PBEsol gives rhombohedral MoTi₄V₂N₇ [#160] a density of states N(E) averaged over approximately EF ± 0.4 eV of 0.532 states/eV per atom.
PBEsol predicts that Mg2Cd3Co3O8 [Pm] (remark: not the ground state) has a density of states N(E) averaged over approximately EF ± 0.4 eV of 0.482 states/eV per atom, a degree of spin polarisation around EF of -88.46 % and a highest spin magnetic moment among all atomic sites of 2.396 Bohr magnetons.
PBE predicts that monoclinic Pb₃Ge₅ [#6] has a density of states N(E) averaged over approximately EF ± 0.4 eV of 0.213 states/eV per atom, a Voigt–Reuss–Hill shear modulus of 20.61 GPa, an isotropic Young's modulus in the Voigt–Reuss–Hill (VRH) scheme of 52.70 GPa, a ν_VRH of 0.278, a polycrystalline longitudinal elastic wave velocity vl of 3.197 km/s and a polycrystalline shear wave velocity of 1.772 km/s.
r2SCAN gives tetragonal Ag₂CuAl₉ [#123] (+0.8% isotropic strain within the (001) plane) a density of states N(E) averaged over approximately EF ± 0.4 eV of 0.343 states/eV per atom, a strain energy per atom of 1.303 meV/atom and an average in-plane stress (σxx + σyy)/2 (tensile > 0) of 1.375 GPa.
PBEsol gives MnPd [C2/m] (at 6 GPa) a density of states N(E) averaged over approximately EF ± 0.4 eV of 0.775 states/eV per atom and a highest spin magnetic moment among all atomic sites of 3.436 Bohr magnetons. In experiments on MnPd (CuAuI type, P4/mmm) at ambient pressure, the ordered moment is 4.4 μB (for Mn, 298 K, neutron diffraction).
PBE gives monoclinic Ta₂PAsO₁₀ [#6] (at p = 10 GPa) (remark: doubtful) a density of states N(E) averaged over approximately EF ± 0.4 eV of 0.054 states/eV per atom.
PBEsol predicts that rhombohedral LiMn₄O₈ [#166] (remark: doubtful) has a density of states N(E) averaged over approximately EF ± 0.4 eV of 0.308 states/eV per atom and a degree of spin polarisation around EF of -99.21 %.
LDA gives hexagonal NbMo₂N₃ [#194] a density of states N(E) averaged over approximately EF ± 0.4 eV of 0.447 states/eV per atom.
r2SCAN predicts that cubic LiPdGa₂ [#225] has a density of states N(E) averaged over approximately EF ± 0.4 eV of 0.229 states/eV per atom.
PBEsol predicts that monoclinic Nb₂TiMoS₈ [#8] has a density of states N(E) averaged over approximately EF ± 0.4 eV of 0.367 states/eV per atom.
LDA predicts that tetragonal HgBa₂Ca₂Mn₃O₈ [#123] has a density of states N(E) averaged over approximately EF ± 0.4 eV of 0.347 states/eV per atom, a degree of spin polarisation around EF of -0.35 % and a highest spin magnetic moment among all atomic sites of 2.864 Bohr magnetons.
PBEsol predicts that rhombohedral HfNb₅N₆ [#155] has a density of states N(E) averaged over approximately EF ± 0.4 eV of 0.277 states/eV per atom.
LDA gives monoclinic Ta₃WO₈ [#10] a density of states N(E) averaged over approximately EF ± 0.4 eV of 0.373 states/eV per atom.
PBEsol predicts that orthorhombic ordered Ta₀.₁₂₅Nb₀.₈₇₅N [#42] (uniaxial strain ε = -3% along [001]) (remark: doubtful: the average over energy may be far from the value at the Fermi level itself, and can even change the other way) has a density of states N(E) averaged over approximately EF ± 0.4 eV of 0.111 states/eV per atom.
PBE predicts that rhombohedral Al₄HfZrC₅ [#160] (+0.8% isotropic strain within the (0001) plane) has a density of states N(E) averaged over approximately EF ± 0.4 eV of 0.155 states/eV per atom, a strain energy per atom of 2.208 meV/atom and an average in-plane stress (σxx + σyy)/2 (tensile > 0) of 3.610 GPa.
PBE gives trigonal Ta₂Mo₂Se₅Te₃ [#156] (remark: doubtful) a density of states N(E) averaged over approximately EF ± 0.4 eV of 0.441 states/eV per atom.
PBEsol gives orthorhombic TiTaCo₂Al₈ [#44] ((001) biaxial strain, ε∥ = +3%, ε⊥ = 0) a density of states N(E) averaged over approximately EF ± 0.4 eV of 0.704 states/eV per atom, a degree of spin polarisation around EF of 1.09 %, a highest spin magnetic moment among all atomic sites of 0.266 Bohr magnetons and an average in-plane stress (σxx + σyy)/2 (tensile > 0) of 7.736 GPa.
RPBE gives rhombohedral WCu₅ [#167] a density of states N(E) averaged over approximately EF ± 0.4 eV of 0.693 states/eV per atom.
PBE gives σ-Ta₂Al (at p = 7.5 GPa) a density of states N(E) averaged over approximately EF ± 0.4 eV of 0.613 states/eV per atom.
optB88-vdW gives Ta2NbCo9 [P-3m1] a density of states N(E) averaged over approximately EF ± 0.4 eV of 1.004 states/eV per atom.
PW91 gives trigonal Ga₅SbAs₆ [#156] a density of states N(E) averaged over approximately EF ± 0.4 eV of 0.267 states/eV per atom.
LDA gives monoclinic ordered VGe₀.₂₅Si₁.₇₅ [#5] a density of states N(E) averaged over approximately EF ± 0.4 eV of 0.507 states/eV per atom.
LDA predicts that monoclinic WHfS₄ [#11] (at p = 6 GPa) has a density of states N(E) averaged over approximately EF ± 0.4 eV of 0.264 states/eV per atom.
PBEsol gives orthorhombic Ta₃CN₂ [#25] (uniaxial strain ε = -2.4% along [100]) a density of states N(E) averaged over approximately EF ± 0.4 eV of 0.243 states/eV per atom, a strain energy per atom of 13.52 meV/atom and a uniaxial normal stress (compression negative) of -15.99 GPa.
LDA (VWN) gives trigonal Hf₂Ti₂AlN₃ [#164] a density of states N(E) averaged over approximately EF ± 0.4 eV of 0.292 states/eV per atom.
PBEsol gives Nb₄C₃Si MAX phase (uniaxial strain ε = -3% along [0001]) (remark: doubtful) a density of states N(E) averaged over approximately EF ± 0.4 eV of 0.364 states/eV per atom and a strain energy per atom of 8.219 meV/atom.
PBEsol predicts that orthorhombic Al₃Ga₃N₄As₂ [#38] (at p = 5 GPa) has a density of states N(E) averaged over approximately EF ± 0.4 eV of 0.211 states/eV per atom.
LDA gives tetragonal Ag₄SnSe₂S₂ [#113] (remark: doubtful) a density of states N(E) averaged over approximately EF ± 0.4 eV of 0.132 states/eV per atom.
PBEsol gives trigonal CrRu₄NbN₆ [#164] a density of states N(E) averaged over approximately EF ± 0.4 eV of 0.625 states/eV per atom, a degree of spin polarisation around EF of 23.05 % and a highest spin magnetic moment among all atomic sites of 1.817 Bohr magnetons.
revTPSS predicts that rhombohedral Hf₈C₅ [#166] (-1% isotropic strain within the (0001) plane) has a density of states N(E) averaged over approximately EF ± 0.4 eV of 0.402 states/eV per atom.
LAK predicts that W3C [Pnma] has a density of states N(E) averaged over approximately EF ± 0.4 eV of 0.369 states/eV per atom.
LAK gives Ni8Ge3Si [Pmm2] a density of states N(E) averaged over approximately EF ± 0.4 eV of 0.530 states/eV per atom.